Simulation summary

Q: What does DFT (r2SCAN) give for the (1 0 3) surface plane of SnHgCuAgS4 (space group I-4, tetragonal)?
A: The surface formation energy is 0.43 J/m^2.

Task: estimate the DFT (r2SCAN) result for the (1 3 -3) surface plane of Hg2MgTe3 (space group Cc, monoclinic).
Answer: surface formation energy 0.22 J/m^2

Task: estimate the DFT (LDA) result for the (10-12) surface plane of Hf4InN3 (space group P63/mmc, hexagonal).
Answer: surface formation energy 2.25 J/m^2

Q: What does DFT (PBEsol) give for the (0 0 1) surface plane of ZnNi3La3 (space group Cmcm, orthorhombic) (ISPIN = 1)?
A: The surface formation energy is 0.99 J/m^2.

Q: What does DFT (r2SCAN) give for the (114) surface of Lu2Co2Al (space group Immm)?
A: The surface formation energy is 1.56 J/m^2.

Q: What does DFT (r2SCAN) give for the (0 0 1) surface plane of Co2MnLu2 (space group Immm, orthorhombic)?
A: The surface formation energy is 1.44 J/m^2.

Q: What does DFT (r2SCAN) give for the (1 0 1) surface plane of ZnPd7Ca2P3 (space group I-4m2, tetragonal)?
A: The surface formation energy is 1.28 J/m^2.

Q: What does DFT (r2SCAN) give for the (0 0 1) surface plane of γ-YPS (space group P21/c, monoclinic)?
A: The surface formation energy is 1.40 J/m^2.

Q: What does DFT (r2SCAN) give for the (2 0 1) surface plane of CuZr2 (space group C2/m, monoclinic)?
A: The surface formation energy is 1.85 J/m^2.

Q: What does DFT (r2SCAN) give for the (1 1 2) surface plane of GaIr2Sm2 (space group Immm, orthorhombic)?
A: The surface formation energy is 1.20 J/m^2.

Q: What does r²SCAN+rVV10 give for the (10-12) surface of YRe2 (space group P63/mmc)?
A: The surface formation energy is 2.69 J/m^2.

Q: What does DFT (r2SCAN) give for the (1 1 8) surface plane of In7Pt2Sc (space group I4/mmm, tetragonal) (remark: perhaps lowered by a distortion)?
A: The surface formation energy is 0.89 J/m^2.

Q: What does r²SCAN+rVV10 give for the (1 0 0) surface plane of Ga4AsP3 (space group Amm2, orthorhombic)?
A: The surface formation energy is 0.99 J/m^2.

Task: estimate the DFT (r2SCAN) result for the (0 0 1) surface plane of TcW8Sn7O32 (space group C2, monoclinic).
Answer: surface formation energy 0.47 J/m^2

Q: What does DFT (r2SCAN) give for the (1 1 0) surface plane of CaF2-type cobalt disilicide (ISPIN = 1)?
A: The surface formation energy is 1.96 J/m^2.

Task: estimate the DFT (r2SCAN) result for the (0 0 1) surface plane of Ge4Se3S (space group Pm, monoclinic).
Answer: surface formation energy 0.10 J/m^2

Task: estimate the DFT (r2SCAN) result for the (0001) surface of TaMn3 (space group P3m1).
Answer: surface formation energy 2.32 J/m^2

Task: estimate the DFT (r2SCAN) result for the (1 1 0) surface plane of SrBa2SeO6 (space group Fm-3m, cubic).
Answer: surface formation energy 0.94 J/m^2

Q: What does DFT (r2SCAN) give for the (0001) surface plane of Mo3W2Ta4 (space group P-3m1, trigonal)?
A: The surface formation energy is 3.20 J/m^2.

Task: estimate the r²SCAN+rVV10 result for the (0 1 1) surface plane of RuCd8Hg3Te12 (space group P1, triclinic).
Answer: surface formation energy 0.44 J/m^2

Task: estimate the DFT (r2SCAN) result for the (1 1 0) surface plane of MnZn12Cd3Se16 (space group I-43m, cubic).
Answer: surface formation energy 0.40 J/m^2

Q: What does r²SCAN+rVV10 give for the (001) surface of Tl3GeTe3 (space group P-1)?
A: The surface formation energy is 0.31 J/m^2.

Task: estimate the DFT (r2SCAN) result for the (10-17) surface plane of Mo5Ta2 (space group R-3m, rhombohedral).
Answer: surface formation energy 3.03 J/m^2

Q: What does DFT (r2SCAN) give for the (1 2 1) surface plane of IrTiHf (space group Imma, orthorhombic)?
A: The surface formation energy is 2.42 J/m^2.